{"compound": "reaction Ru(CH2CHCH2)2(cod)(g) + 7 N2H4(g) → Ru(s) + 14 HCN(g) + 18 H2(g)", "system": "cod: 1,5-cyclooctadiene", "method": "rev-vdW-DF2", "remark": "this method missed its lab check, putting depositions too far uphill", "ZPE-uncorrected reaction energy (electronic energies only) [eV]": 17.08, "Gibbs reaction energy at 200 °C, all gases at 1 bar each [eV]": -4.11, "Gibbs reaction energy at 300 °C, all gases at 1 bar each [eV]": -7.52, "Gibbs reaction energy at 400 °C, all gases at 1 bar each [eV]": -10.98}
{"compound": "reaction MoO2F2(g) + 2 NH3(g) → Mo(s) + N2(g) + 2 H2O(g) + 2 HF(g)", "method": "r²SCAN+rVV10//rev-vdW-DF2", "remark": "this method missed its lab check, putting depositions too far uphill", "ZPE-uncorrected reaction energy (electronic energies only) [eV]": 2.22, "Gibbs reaction energy at 200 °C, all gases at 1 bar each [eV]": 0.86, "Gibbs reaction energy at 300 °C, all gases at 1 bar each [eV]": 0.60, "Gibbs reaction energy at 400 °C, all gases at 1 bar each [eV]": 0.33}
{"compound": "the reaction Ni(dmap)2(g) + 2/3 Si3H8(g) → NiSi2(s) + CH3N(CH3)CH2C(CH3)O(g) + CH3CHCH2(g) + CH3NCH2(g) + 8/3 H2(g) + H2O(g)", "system": "dmap: 1-dimethylamino-2-propoxide", "method": "rev-vdW-DF2", "remark": "this method missed its lab check, putting depositions too far uphill", "ZPE-uncorrected reaction energy (electronic energies only) [eV]": 0.00, "Gibbs reaction energy at 200 °C, all gases at 1 bar each [eV]": -4.13, "Gibbs reaction energy at 300 °C, all gases at 1 bar each [eV]": -4.90, "Gibbs reaction energy at 400 °C, all gases at 1 bar each [eV]": -5.67}
{"compound": "reaction 1/2 [RhCl(PF3)2]2(g) + 1/3 AlH3(N(CH3)3)(g) → Rh(s) + 1/3 AlCl3(g) + 1/3 N(CH3)3(g) + 2 PF3(g) + 1/2 H2(g)", "method": "rev-vdW-DF2", "remark": "this method missed its lab check, putting depositions too far uphill", "ZPE-uncorrected reaction energy (electronic energies only) [eV]": 0.06, "Gibbs reaction energy at 200 °C, all gases at 1 bar each [eV]": -1.82, "Gibbs reaction energy at 300 °C, all gases at 1 bar each [eV]": -2.17, "Gibbs reaction energy at 400 °C, all gases at 1 bar each [eV]": -2.51}
{"compound": "reaction 6 TiAl(s) + Ti(CH3)Cl3(g) → 3 TiAl2(s) + 3/2 TiCl2(s) + 3/2 TiH2(s) + TiC(s)", "method": "optB88-vdW//rev-vdW-DF2", "remark": "this method missed its lab check, putting depositions too far uphill", "ZPE-uncorrected reaction energy (electronic energies only) [eV]": -4.61, "Gibbs reaction energy at 200 °C, all gases at 1 bar each [eV]": -3.26, "Gibbs reaction energy at 300 °C, all gases at 1 bar each [eV]": -2.95, "Gibbs reaction energy at 400 °C, all gases at 1 bar each [eV]": -2.65}
{"compound": "reaction Ir(MeCp)(chd)(g) + 9/2 CH3CH2OH(g) → Ir(s) + 9/2 CH3CHO(g) + 6 C2H4(g)", "system": "chd: 1,3-cyclohexadiene", "method": "rev-vdW-DF2", "remark": "this method missed its lab check, putting depositions too far uphill", "ZPE-uncorrected reaction energy (electronic energies only) [eV]": 4.52, "Gibbs reaction energy at 200 °C, all gases at 1 bar each [eV]": -0.42, "Gibbs reaction energy at 300 °C, all gases at 1 bar each [eV]": -1.30, "Gibbs reaction energy at 400 °C, all gases at 1 bar each [eV]": -2.18}
{"compound": "the reaction MoCl4(g) + 6 SiH2I2(g) → MoSi2(s) + SiCl4(g) + 3 SiI4(g) + 6 H2(g)", "method": "RPBE//rev-vdW-DF2", "remark": "this method missed its lab check, putting depositions too far uphill", "ZPE-uncorrected reaction energy (electronic energies only) [eV]": -3.06, "Gibbs reaction energy at 200 °C, all gases at 1 bar each [eV]": -3.86, "Gibbs reaction energy at 300 °C, all gases at 1 bar each [eV]": -3.99, "Gibbs reaction energy at 400 °C, all gases at 1 bar each [eV]": -4.14}